formula & symmetry & case & method & remark & result \\
\hline
monoclinic HfO2 & P21/c & interstitial Ni, charge +1, spin 1/2, about Ci symmetry, nucleus: Ni with 4 O at 1.98 to 1.99 Å and 2 Hf at 2.47 to 2.48 Å, part of the defect and with the most spin & PBEsol on HSE06 geometries & transition-metal guests' couplings missed their lab check; much of the isotropic part may be the PAW potential's error; the orbital term is left out, and may be large & A$_{iso}$(⁶¹Ni) 90.8 MHz \\
gas-phase reaction Ru(C2H5)Cp(CO)2 + HOSiH2OSiH2OH → Ru(OSiH2OSiH2OH)Cp(CO)2 + C2H6 & - & second reactant: a molecular model of a pair of neighbouring silanols; surface modeled: silica & transition-state theory with Eckart tunneling on PBE0-D3(BJ)//ωB97X-D3(BJ) & not checked against measurements; a proton relay through the neighboring OH wasn't searched, and can be far lower; a lower saddle may exist & log10 of the high-pressure-limit rate constant (cm³ molecule⁻¹ s⁻¹) at 100 °C -36.6; log10 of the high-pressure-limit rate constant (cm³ molecule⁻¹ s⁻¹) at 200 °C -32.4; log10 of the high-pressure-limit rate constant (cm³ molecule⁻¹ s⁻¹) at 300 °C -29.7; log10 of the high-pressure-limit rate constant (cm³ molecule⁻¹ s⁻¹) at 400 °C -27.8 \\
lone Pt adatom on stepped Cu(111) at the B step (triangular microfacet) & - & - & transition-state theory on RPBE with r²SCAN+rVV10's prefactor & the same calculation in r2SCAN+rVV10 missed its lab check on barriers; the adatom is metastable, as it's lower once it enters or rearranges the surface & single-path rate of adatom descent at the step via the hopping mechanism at 25 °C 0.036 s⁻¹; single-path rate of adatom descent at the step via the hopping mechanism at 100 °C 19 s⁻¹; single-path rate of adatom descent at the step via the hopping mechanism at 250 °C 25000 s⁻¹; single-path rate of adatom descent at the step via the hopping mechanism at 400 °C 1.3e+06 s⁻¹ \\
gas-phase reaction cyclo[C(CH3)(SiCl3)CHCHCHCH] → cyclo[C(SiCl3)CHCHCHCH] + CH3 & - & - & r²SCAN+rVV10//PBE0-D3(BJ) & not checked against measurements & ΔH_298K of reaction 267.9 kJ mol⁻¹ \\
β-Si$_{3}$N$_{4}$(0001) with surface densities of 6.0 NH$_{2}$/nm² and 6.0 NH/nm² & - & etch step (*N)SiF3 + HF(g) + HF(g) → *NH + HF(g) + SiF4(g) (HF breaking the last Si-N back bond, with a second HF as the proton's relay; once the site has reacted with 2 HF; the site also has a dative bond), lateral cell area of 1.50 nm² & r²SCAN+rVV10 & the reference surface relaxed to a lower form; the saddle covers only a later part of the step & Bader charge of the reacting Si at the TS 3.33 e; Bader charge of the reacting N at the TS -2.33 e \\
niobium nitride NbN & P$\bar{6}$m2, #187 & Ru in solid solution, chemical-potential range limited by precipitation of the pure elements or by vacancies forming spontaneously, without other compounds as competing phases & DFT-r2SCAN & this method missed its lab check & Nb-rich equilibrium activation enthalpy of diffusion via V_Nb, with its most stable site as the zero of energy 5.72 eV; activation energy for Nb-vacancy-mediated diffusion at equilibrium under N-rich conditions, referenced to the most stable site 3.06 eV \\
gas-phase dissociation n-C5H12 → nPr + C2H5 & - & parent molecule: pentane & r²SCAN-D4//ωB97X-D3(BJ) & not checked against measurements & bond strength (BDE, 0 K) 3.30 eV \\
monoclinic HfO2(010) between TiN(001) electrodes with 3.7 more O per nm² & - & O atom (bonded to 1 Ti at 1.96 Å and 2 Hf at 2.02 to 2.04 Å; 0.1 Å from the defect's centre; 1.9 Å into the monoclinic HfO2(010) from the electrode's outer plane) at an O vacancy (2.0 Å into the monoclinic HfO2(010) from the electrode's outer plane) in a stack & PBEsol ΔSCF on r²SCAN geometries & atoms' shifts narrowly missed their lab check; one small model of the interface; includes a wider rearrangement of the stack; atoms move off their sites; the defect has rebonded away from its first site & change in the same atom's O 1s binding energy on introducing the defect -0.46 eV; initial-state O 1s binding energy shift relative to the same atom in the defect-free structure -0.16 eV; final-state contribution to the O 1s core-level shift relative to the same atom without the defect -0.30 eV \\
InGaZnO$_{4}$ in a low-density amorphous state at 5.53 g/cm³ & - & O vacancy holding one H (charge 0; as H on metal; the missing O was bonded to 1 In and 2 Ga; nearest metals Ga at 1.7 Å, In at 2.3 Å, Ga at 2.5 Å, Ga at 3.5 Å and Zn at 3.6 Å) & DFT-r2SCAN & not checked against measurements; a learned potential made the glass; it may ionize in a larger cell; this form is never the stable one in HSE06 & rms width of the whole ESR spectrum from In, Ga and H hyperfine coupling 351.5 mT; rms width of the whole ESR spectrum from In, Ga and H hyperfine coupling with the dominant nucleus omitted 20.1 mT; PR_spin (fraction of cell, ≈170 atoms) 0.049 \\
gas-phase dissociative ionization e⁻ + WF5(NHtBu) → WF5⁺ + NHtBu + 2 e⁻ & - & - & ωB97M-V//ωB97X-D3(BJ) & not checked against measurements & thermochemical threshold at 0 K 12.32 eV \\
vapor-phase elimination of atomic I from CoI$_{2}$ to give CoI & - & - & ωB97M-V//ωB97X-D3(BJ) & not checked against measurements; includes a large, rough spin-orbit shift & bond strength (BDE, 0 K) 2.74 eV \\
gaseous Ta(NH2) & - & name: amidotantalum & ωB97M-V without VV10//ωB97X-D3(BJ) & - & magnitude of the dipole moment 0.78 D \\
reaction Ru(C2H5)Cp(CO)2* + H* → Ru(C2H5)(CO)2* + CpH* on Ru(0001) precovered with 10.1 H per nm² & - & simulation cell of 1.59 nm² in the surface plane & harmonic transition-state theory on RPBE//rev-vdW-DF2 & the layer rearranges into a higher form than its reference, and a lower one may exist; the search may have missed a lower arrangement of the layer; a lower path, on which other bonds change too, may exist; only an estimate, as no saddle converged; may be too fast, as any rise to the separated fragments isn't counted & log₁₀(k$_{1}$/s⁻¹), forward step, per site with θ = 1 for each adsorbed reactant, T = 200 °C -3.5; log₁₀(k$_{1}$/s⁻¹), forward step, per site with θ = 1 for each adsorbed reactant, T = 300 °C -0.5; log₁₀(k$_{1}$/s⁻¹), forward step, per site with θ = 1 for each adsorbed reactant, T = 400 °C 1.7 \\
4H-SiC & - & iron substitutional on silicon, 4H polytype, charge -1, spin 5/2, on the hexagonal site of Si, about C3v symmetry, nucleus: Si with 4 C at 1.85 to 1.89 Å, 3.09 Å from the atom with the most spin, mean of 3 alike & PBEsol on HSE06 geometries & - & net unpaired spin inside the atomic Voronoi polyhedron 0.030 electrons \\
MoOF2 adsorbed on Mo(321) & - & - & rev-vdW-DF2 & this method missed its lab check; some starts fell apart, so it may be short-lived & binding energy to the surface (negative if bound) -5.50 eV; reaction energy to form it from solid molybdenum and gaseous HF, H$_{2}$O and H$_{2}$ -4.08 eV \\
rutile SnO2 & P42/mnm & Bi on Sn's site, charge -1, atom: O with 2 Sn at 2.00 to 2.01 Å and 1 Bi at 2.27 Å, 2.3 Å from the defect & DFT-r2SCAN & - & O Bader charge q (ground state) -1.28 e; defect-induced change in the Bader charge on oxygen 0.01 e \\
Sc-doped wurtzite GaN with Sc on 50% of cation sites & - & stress-free, Ga$_{24}$Sc$_{24}$N$_{48}$ SQS supercell, one configuration & DFT-HSE06 & - & a-axis length 3.379 Å; lattice constant c 5.139 Å \\
gas-phase reaction BiMe3 → BiMe2 + Me & - & - & ωB97M-V//PBE0-D3(BJ) & not checked against measurements & enthalpy of bond dissociation at 298 K 213.4 kJ mol⁻¹; free energy change ΔG for the reaction at 298 K, 1 bar 166 kJ mol⁻¹; free energy change ΔG for the reaction at 500 K, 1 bar 134 kJ mol⁻¹; free energy change ΔG for the reaction at 700 K, 1 bar 101 kJ mol⁻¹ \\
H-free amorphous silicon oxycarbide with 9 at.% C (Si$_{42}$C$_{10}$O$_{64}$ model) & - & one He atom, single-cell bottleneck in a ring containing 6 silicon, 1 carbon and 5 oxygen atoms, center-to-nearest-atom distance 1.78 Å in the pristine glass, closest approach 2.16 Å between He and O & rev-vdW-DF2 on r²SCAN+rVV10 geometries & not checked against measurements; the glass is a bond-switching model & E$_{TS}$ − E$_{gas}$ for permeation (TS: highest point of the easiest path through the glass, gas: free-gas reference state) 0.74 eV; percolation barrier for diffusion through the glass, measured from the deepest site 0.79 eV \\
reaction SiH$_{3}$N(CH$_{3}$)$_{2}$* → N(CH$_{3}$)$_{2}$* + SiH$_{3}$* on Si-terminated IrSi(011) (axes b < a < c) & - & - & rev-vdW-DF2 & this method missed its lab check; a pose with a barely broken bond is lower; it probably has a faster way to split; only an estimate, as no saddle converged & E$_{a}$ from the adsorbed reactant 0.22 eV \\
amorphous Al$_{2}$O$_{3}$/amorphous InGaZn$_{4}$O$_{7}$ heterostructure & - & Zn atom (bonded to 4 O at 1.93 to 2.05 Å; 5.3 Å into the amorphous InGaZn4O7 from the interface) in a stack & PBEsol ΔSCF on HSE06 geometries & atoms' shifts narrowly missed their lab check; one small model of the interface & Zn 2p binding energy shift relative to the average inside the amorphous InGaZn$_{4}$O$_{7}$ 0.14 eV; ΔE$_{B}$(Zn 2p, initial state) relative to the amorphous InGaZn$_{4}$O$_{7}$ interior mean 0.15 eV; Zn 2p binding-energy shift due to final-state effects (reference: average line inside the amorphous InGaZn$_{4}$O$_{7}$ film) -0.01 eV \\
monoclinic ZrO2 & P21/c & S on O's site, charge +2, on the O site with 3 Zr at 2.05 to 2.16 Å, atom: Zr with 6 O at 2.04 to 2.28 Å and 1 S at 2.52 Å, 2.3 Å from the defect & DFT-r2SCAN & - & Zr Bader charge q (ground state) 2.56 e; defect-induced change in the Bader charge on zirconium -0.10 e \\
hydroxylated α-cristobalite SiO$_{2}$(101) with 4.9 single silanols per nm² & - & reaction O-SiH2(NHtBu)* + H2O + H2O → O-SiH2(OH)* + tBuNH2 + H2O (co-reactant's ligand exchange; following O-H* + SiH2(NHtBu)2 → O-SiH2(NHtBu)* + tBuNH2; the grafted Si is bonded to one O of the surface), 1.63 nm² slab cell & transition-state theory on ωB97M-V//r²SCAN+rVV10 with a CCSD(T) cluster correction & r2SCAN+rVV10 missed its lab check on barriers; a higher saddle may lie on the way; a lower path may exist; the products lie above the transition state & log10 of the rate constant in s⁻¹ from the adsorbed state at 100 °C -2.0; log10 of the rate constant in s⁻¹ from the adsorbed state at 200 °C 0.8; log10 of the rate constant in s⁻¹ from the adsorbed state at 300 °C 2.6; log10 of the rate constant in s⁻¹ from the adsorbed state at 400 °C 3.9 \\
fcc Cu(111) / Ta-terminated CuAl2-type Ta2Si(110) junction & - & stack order bottom → top, 4:1 coincidence-lattice match, strained by at most 0.2%, twist angle 29° between consecutive crystals' close-packed rows & LAK + Landauer transport & the same calculation in r2SCAN missed its lab check on sharp joins of pure metals; an idealized interface; a lower structure may exist & area-specific resistance 2.83 fΩ m²; average electron reflection coefficient, incident from the bottom Cu 79.7 %; mean electron reflection probability, upper Ta$_{2}$Si side 48.2 %; Landauer conductance per unit cross-sectional area 0.2262 ×10¹⁵ S/m² \\